{"formula": "one CO2 molecule on free-standing monolayer h-BN with a ten-atom hole (two fused rings) whose 8 rim atoms each carry one H", "case": "the relaxed defect's two sides differ, and one is called the upper", "xc": "RPBE-D3(0) on r2SCAN+rVV10 geometries", "remark": "r2SCAN+rVV10 missed its lab check on the few such cases measured; partly strain, at r2SCAN+rVV10's lattice constant; only a gas that has settled in a well meets a barrier", "relative energy of the membrane-crossing TS (free gas + sheet = 0) [eV]": -0.098}
{"formula": "am-InGaZnO4", "case": "24 Zn atoms, defect-free, quenched sample 4", "xc": "r2SCAN meta-GGA", "remark": "not checked against measurements; a learned potential made the glass", "site-to-site standard deviation of the initial-state zinc 1s core-level shift [eV]": 0.28, "minimum initial-state Zn 1s binding energy shift relative to the mean [eV]": -0.42, "initial-state EB,max − ⟨EB⟩ for the Zn 1s level of these atoms [eV]": 0.80}
{"formula": "amorphous phase of In-Ga-Zn-O with 1:3:2 cation stoichiometry", "case": "O atom (bonded to 1 In, 1 Ga and 1 Zn at 1.81 to 2.17 Å), defect-free, quenched sample 1", "xc": "HSE06 on r2SCAN geometries", "remark": "such values missed their lab check; a learned potential made the glass", "C_Q (e²qQ/h) of ¹⁷O [MHz]": 5.01}
{"formula": "loss of Cl⁻ from SiFCl2Br on gas-phase electron attachment to leave neutral SiFClBr", "xc": "PBE0-D3(BJ)//ωB97X-D3(BJ)", "remark": "not checked against measurements", "thermochemical onset at 0 K [eV]": 1.10}
{"formula": "gas-phase reaction NiCl2(NH2Me) → NiCl2 + MeNH2", "xc": "ωB97M(2)//PBE0-D3(BJ)", "remark": "this method missed its lab check", "bond dissociation enthalpy, ΔH_298 [kJ/mol]": 134.8}
{"formula": "pyrrole adsorbed on bare RuAl(110)", "case": "coverage 1.00 per nm², intact", "xc": "r2SCAN+rVV10", "remark": "this method missed its lab check", "adsorption energy (negative if bound) [eV]": -1.78}
{"formula": "gas-phase reaction BiBr3 + NH3 → BiBr2(NH2) + HBr", "xc": "ωB97M-V//PBE0-D3(BJ)", "remark": "not checked against measurements", "enthalpy change of the reaction at 298 K [kJ/mol]": 99.4, "ΔG_rxn at 298 K and 1 bar [kJ/mol]": 95, "ΔG_rxn at 500 K and 1 bar [kJ/mol]": 91, "ΔG_rxn at 700 K and 1 bar [kJ/mol]": 87}
{"formula": "the gas-phase dissociative electron attachment e⁻ + Mo(NtBu)Cl2 → Mo(NtBu)Cl⁻ + Cl", "xc": "ωB97M-V//ωB97X-D3(BJ)", "remark": "not checked against measurements", "thermochemical onset at 0 K [eV]": 2.86}
{"formula": "beta-zirconium monosilicide", "sg": "#63", "case": "r2SCAN structure, axes c < a < b", "xc": "HSE06 + Boltzmann transport with a constant mean free path", "remark": "not checked against measurements", "orbital magnetoresistance with the field perpendicular to the current (three-axis average, field × mean free path = 100 T nm) [%]": 2.3, "orbital magnetoresistance with the field perpendicular to the current (three-axis average, field × mean free path = 1000 T nm) [%]": 62, "longitudinal orbital MR ratio [ρ(B) − ρ(0)]/ρ(0) at Bℓ = 100 T nm, three-axis mean [%]": 1.5, "longitudinal orbital MR ratio [ρ(B) − ρ(0)]/ρ(0) at Bℓ = 1000 T nm, three-axis mean [%]": 26}
{"formula": "amorphous In-Ga-Zn oxide (In:Ga:Zn = 1:1:4)", "case": "Zn atom (neighbours O at 1.95, 1.96, 1.97 and 2.01 Å; H at 1.77 Å; nearest metal Zn at 2.92 Å; 1.77 Å from the defect) at interstitial H (charge 0; as H on metal; nearest metals Zn at 1.8 Å, Zn at 2.0 Å, In at 2.4 Å, Zn at 2.6 Å and In at 3.0 Å)", "xc": "HSE06 on r2SCAN geometries", "remark": "a learned potential made the glass; the structure isn't a minimum in HSE06; this form is never the stable one in HSE06", "spin-up minus spin-down s-electron count in the atomic PAW sphere [electrons]": -0.014, "p-electron spin moment of the atom within its PAW sphere [electrons]": -0.010, "nd↑ − nd↓ in the atom's PAW sphere [electrons]": 0.075}
{"formula": "cation–anion co-doped tetragonal Hf0.5Zr0.5O2 (P42/nmc) with Y on 6.25% of cation sites and F on 3.12% of anion sites", "case": "stress-free, one quasi-random Hf15Zr15Y2O62F2 cell", "xc": "DFT (PBEsol)", "remark": "the same calculation in r2SCAN+rVV10 missed its lab check", "average low-frequency dielectric constant at constant strain": 50.5, "smallest eigenvalue of the static εr tensor at zero strain change": 20.6, "middle principal static relative permittivity at fixed strain": 64.5, "largest principal static dielectric constant at fixed strain": 66.3}
{"formula": "gaseous Si(NMe2)2(OH)⁺", "case": "singlet, cation of: bis(dimethylamido)(hydroxo)silicon", "xc": "ωB97X-D3(BJ)", "Hirshfeld charge q(Si) [e]": 0.70, "Hirshfeld fragment charge of each dimethylamide ligand [e]": 0.17, "net Hirshfeld charge of the hydroxide ligand [e]": -0.03}
{"formula": "V_O + Se near the interface of a-SiO2 on a-InGaZnO4 (model 2)", "case": "1.2 Å into the amorphous InGaZnO4 from interface 1", "xc": "HSE06 hybrid DFT", "remark": "one site in one model; the defect moves or rebonds away from this site; a nearby site is lower; a lower structure may be missing; its depth differs with its charge; not checked against measurements", "passivation reaction energy (negative if exothermic) exchanging atoms with trigonal Se (Fermi level at mid-gap of amorphous InGaZnO4) [eV]": 1.08, "reaction energy of defect + H2Se → passivated defect + H2 (negative if exothermic), Fermi level at mid-gap of amorphous InGaZnO4 [eV]": 1.07}
{"formula": "hydroxylated m-ZrO2(-111) with 4.5 bridging OH/nm²", "case": "tetrakis(dimethylamido)hafnium adsorbed on a full inhibitor layer of aniline (bound by aniline + OH* → C6H6N* + H2O; 2.3 per nm²), 1.33 nm² cell", "xc": "optB88-vdW//r2SCAN+rVV10", "remark": "not checked against measurements; it binds more strongly between the inhibitors", "molecular adsorption energy (negative if bound) [eV]": -1.23}
{"formula": "Zn-O bond-breaking step in the etching of In, Ga, Zn or Sn oxide (e.g. IGZO or ITO, modeled by the Zn(OH)(H2O)2-OGa(OH)2(H2O) cluster) by aqueous HF2⁻", "case": "3 further explicit waters, etchant at 1 mol/L, a path on which the metal first binds the new group", "xc": "ωB97M-V/SMD//B3LYP-D4", "remark": "this method missed its lab check; includes the metal's uptake of water; the metal may hold too few waters; forms with a further bridge, which can be much lower, were left out", "free energy of the pre-reaction complex with respect to the isolated reactants at 25 °C [kJ/mol]": -9.6, "Gibbs free energy of the first transition state (Zn-F bond formation) relative to the separated reactants at 25 °C [kJ/mol]": 1.4, "relative free energy ΔG of IM1 at 25 °C (bond still intact, new ligand other than water at the metal centre, separated reactants taken as zero) [kJ/mol]": -18.1, "ΔG‡(TS2) with respect to the separated reactants for Zn–F bond formation at 25 °C [kJ/mol]": -4.6, "ΔG(IM2) relative to isolated reactants (bond unbroken, new metal-bound group other than H₂O, T = 25 °C) [kJ/mol]": -18.8, "free energy at 25 °C of the third activated complex (cleavage of the Zn-O bond) with the separated reactants taken as zero [kJ/mol]": -7.6}
{"formula": "host-network oxygen near the interface of a-InGa3Zn2O8 covered by a-HfO2", "case": "2.0 Å into the amorphous HfO2 from interface 1, total charge +1, reaction: O-H → H on another O, sought towards the channel's middle", "xc": "HISS + transition-state theory with a kT/h prefactor", "remark": "one path at one site in one model; the reactants have a lower arrangement; not checked against measurements", "log10 kf (kf in s⁻¹, ZPE-corrected) at 125 °C": 9.6, "log10 kf (kf in s⁻¹, ZPE-corrected) at 400 °C": 11.2}
{"formula": "hydroxylated α-phase Al2O3(0001) with 15.3 bridging OH per nm², after replacing 10.2 OH per nm² with Br", "case": "1.37 nm² cell", "xc": "r2SCAN+rVV10", "remark": "a rebuilt layer, which a real surface needn't reach", "Ev of the slab's upper half relative to E_vac [eV]": -7.47, "LUMO energy of the top half of the slab with respect to the vacuum level [eV]": -2.87}
{"formula": "cubic AlSc", "sg": "#221", "case": "chemical (antisite) disorder, long-range order parameter 0.75, where 1 is ordered and 0 random", "xc": "DFT (PBEsol)", "closest Al···Al contact [Å]": 2.63, "minimum interatomic distance r_min for Al-Sc pairs [Å]": 2.73, "closest Sc···Sc contact [Å]": 2.86}
{"formula": "In-doped tetragonal (P42/nmc) ZrO2 with In on 6.25% of cation sites and compensating vacancies on 1.56% of O sites", "case": "stress-free, one quasi-random Zr30In2O63 cell", "xc": "r2SCAN meta-GGA", "remark": "the same calculation in r2SCAN+rVV10 missed its lab check", "average low-frequency dielectric constant at constant strain": 54.1, "smallest eigenvalue of the static εr tensor at zero strain change": 19.1, "middle principal static relative permittivity at fixed strain": 68.1, "largest principal static dielectric constant at fixed strain": 75.1}
{"formula": "gas-phase electron-impact dissociative ionization CF3CH2OH + e⁻ → H⁺ + OCH2CF3 + 2e⁻", "case": "parent molecule: 2,2,2-trifluoroethanol", "xc": "ωB97M-V//ωB97X-D3(BJ)", "thermochemical onset at 0 K [eV]": 17.92}
{"formula": "amorphous In-Ga-Zn oxide (In:Ga:Zn = 1:1:2)", "case": "O atom (neighbours Zn at 1.96 Å (which has 4 O), Zn at 2.07 Å (4 O), In at 2.08 Å (5 O), In at 2.15 Å (5 O); 2.89 Å from the defect) at interstitial H (charge -1; as H on metal; nearest metals Ga at 1.6 Å, Zn at 2.1 Å, Zn at 3.0 Å, In at 3.2 Å and Zn at 3.3 Å)", "xc": "r2SCAN ΔSCF", "remark": "not checked against measurements; a learned potential made the glass; usually not the lowest form at this charge; includes a lasting rearrangement of the glass; without the cell's charged background, about 0.2 eV higher per unit of positive charge", "O 1s core-level binding energy shift relative to the O average in the defect-free film [eV]": 0.07}
{"formula": "cubic copper (Cu)", "sg": "#225", "case": "suspended 0.57 nm diameter [111]-oriented nanowire, 14 atoms per repeat, 300 K, current along the wire", "xc": "PBEsol on rescaled r2SCAN geometries", "remark": "not checked against measurements", "Sharvin conductance [G₀]": 2.71, "ballistic conductance per unit cross-sectional area [×10¹⁵ S/m²]": 0.819, "(G_bal/A)/(G_bal/A)_bulk": 0.729, "σ/σ_bulk (same constant τ)": 0.376}
{"formula": "the gas-phase dissociation GaMe(NCO)⁺ → Ga(NCO) + CH3⁺", "xc": "ωB97M-V//ωB97X-D3(BJ)", "remark": "not checked against measurements", "energy of dissociation at 0 K [eV]": 3.73}
{"formula": "FSG (SiOF) with 7 at.% F (modeled as Si36F8O68)", "case": "reaction Si-F + HCl → Si-Cl + HF of one molecule with one Si-F bond, lowest found in a search over such bonds", "xc": "rev-vdW-DF2 on r2SCAN+rVV10 geometries", "remark": "barely checked against measurements; the glass is a bond-switching model; probably about 0.2 eV too low, to judge by coupled cluster on molecules", "barrier height ΔE‡ relative to the infinitely separated molecule and glass [eV]": 1.34}
{"formula": "a-HfO2 on a-In2O3", "case": "O atom (bonded to 3 In at 2.03 to 2.10 Å; 1.6 Å into the amorphous In2O3 from the interface) in a stack", "xc": "r2SCAN ΔSCF on HSE06 geometries", "remark": "atoms' shifts narrowly missed their lab check; one small model of the interface", "EB − ⟨EB⟩ for O 1s (average taken inside the amorphous In2O3) [eV]": -0.51}
{"formula": "SiCl2Br⁺ + F + 2e⁻ channel in electron ionization of gaseous SiFCl2Br", "xc": "PBE0-D3(BJ)//ωB97X-D3(BJ)", "remark": "not checked against measurements", "thermochemical onset at 0 K [eV]": 14.11}
{"formula": "α-quartz SiO2(0001) with 9.7 geminal silanols per nm²", "case": "etch step (*O)2SiF2 + CF2(g) → (*O)SiF2-CF2-*O (CF2 inserting into the Si-O back bond), 1.44 nm² cell", "xc": "transition-state theory on rev-vdW-DF2//r2SCAN+rVV10", "remark": "r2SCAN+rVV10 missed its lab check on barriers; a higher saddle may lie on the way", "log base 10 of the number of barrier crossings per second per open site from the gas at 25 °C and 1 Torr": -12.5, "log base 10 of the number of barrier crossings per second per open site from the gas at 250 °C and 1 Torr": -7.0, "log base 10 of the number of barrier crossings per second per open site from the gas at 600 °C and 1 Torr": -4.0, "log10(k/s⁻¹) for barrier crossing from the adsorbed state at 25 °C": -8.3, "log10(k/s⁻¹) for barrier crossing from the adsorbed state at 250 °C": -0.2, "log10(k/s⁻¹) for barrier crossing from the adsorbed state at 600 °C": 4.1}
{"formula": "Ru deposition on the (10-15) face of Ru via thermal ALD half-cycles of Ru(acac)3 and H2O", "case": "doses: 10 Pa for 2 s then 100 Pa for 10 s, with 5 s purges, acac: acetylacetonate", "xc": "a mean-field microkinetic model on rev-vdW-DF2 (worse than guessing on published processes)", "remark": "this model missed its lab check; every site acts as a step edge in the model; the precursor already loosens a ligand as it lands; the model has no sink for the precursor's carbon, so any that stays limits growth; no sign that the precursor is stable; the precursor may go on decomposing, so the real window may end far lower; the film may be impure", "highest temperature of the ALD window, scanned from 50 to 400 °C [°C]": 400}
{"formula": "Nb2CS2", "sg": "R-3m", "case": "r2SCAN structure", "xc": "r2SCAN meta-GGA", "remark": "without dispersion, so weakly bound layers or chains may lie too far apart", "Sharvin conductance per unit area through the (0001) plane [×10¹⁵ S/m²]": 0.123, "Sharvin conductance per unit area through the (10-10) plane [×10¹⁵ S/m²]": 0.481, "Sharvin conductance per unit area through the (11-20) plane [×10¹⁵ S/m²]": 0.487, "Sharvin conductance per unit area through the (10-11) plane [×10¹⁵ S/m²]": 0.480}
{"formula": "the reaction AlH(CH3)2* → Al(CH3)2* + H* on Al/Rh-terminated RhAl(110)", "xc": "optB88-vdW//rev-vdW-DF2", "remark": "the same calculation in rev-vdW-DF2 missed its lab check; the top lies below the separated reactants or products", "transition-state level on the energy profile, with the gas-phase reactant as zero [eV]": -2.30}
{"formula": "HfCp(NMe2)3 adsorbed on bare Pt(111)", "case": "coverage 0.94 per nm², intact", "xc": "rev-vdW-DF2", "shortest N-Pt bond length between adsorbate and surface [Å]": 2.15}
{"formula": "HfO2:Al,Ta (3.12 and 3.12 cat%, respectively) in the monoclinic P21/c phase", "case": "stress-free, one quasi-random Hf30AlTaO64 cell", "xc": "r2SCAN meta-GGA", "remark": "not checked against measurements", "tr(ε∞)/3": 4.55}